First-principles data

Calculations on the (100) facet of Au₃GeSb (P1̄, No. 2) (8.5 Å film) with DFT (PBEsol) yield an E_vac − E_F of 4.49 eV.
Calculations on a film, in (001) orientation, of AgFe₂S₃ (about 11 Å thick) with DFT (PBEsol) yield an E_vac − E_F of 5.20 eV.
Calculations on the (112̄0) facet of BiLuO₂ (R3̄m, No. 166) (5.1 Å film) with DFT (r2SCAN) yield an E_vac − E_F of 3.05 eV.
Calculations on the (100) facet of Ag₄ScY (Cmmm, No. 65) (5.1 Å film) with DFT (r2SCAN) yield an E_vac − E_F of 3.53 eV.
With v2-sregTM, we obtain for the (112̄0) facet of PtCaP (P6̄m2, No. 187) (4.0 Å film) an E_vac − E_F of 3.99 eV.
Calculations on the (110) surface of Co8Si (I4/mmm) (20.8 Å film) with AM05 yield an E_vac − E_F of 4.42 eV.
Calculations on the (100) facet of W₄TaTi₃ (Cmm2, No. 35) (4.7 Å film) with hybrid DFT (HSE06) yield an E_vac − E_F of 3.61 eV.
With hybrid DFT (HSE06), we obtain for a film, in (100) orientation, of Sn₂InNi₂ (about 9 Å thick ({100} on the underlying tetragonal axes)) an E_vac − E_F of 4.43 eV.
Calculations on the (001) facet of ScCa₂O₃ (Immm, No. 71) (14.8 Å film) with DFT (r2SCAN) yield an E_vac − E_F of 3.43 eV.
Calculations on the (110) facet of Al₂CoIr (P4/mmm, No. 123) (6.2 Å film) with DFT (PBEsol) yield an E_vac − E_F of 5.02 eV.
Calculations on the (100) facet of Pd₄Sr₂P₃ (I4̄m2, No. 119) (4.2 Å film) with HLE17 yield an E_vac − E_F of 4.17 eV.
With DFT (r2SCAN), we obtain for the (110) facet of CrMoNbTa (F4̄3m, No. 216) (8.9 Å film) an E_vac − E_F of 4.61 eV.